DFT results

## bare Ru(0001) versus amorphous HfO2 with 6.7 OH per nm², initial uptake of (cyclopentadienyl)tris(dimethylamido)hafnium after the inhibitor C6H6 (100 Pa; a layer with a one-molecule gap in each cell wherever it stays), precursor at 10 Pa
transition-state theory on r²SCAN+rVV10 (no better than guessing on published processes) results
remark: this method missed its lab check on sticking probabilities; first steps on ideal surfaces, not a film's selectivity; one patch of a glass that a learned potential made; this approach missed its lab check on selectivity; uptake on Ru(0001) is rough
base-10 logarithm of the uptake rate on Ru(0001) relative to HfO2 at 150 °C: -0.1
base-10 logarithm of the uptake rate on Ru(0001) relative to HfO2 at 250 °C: -1.6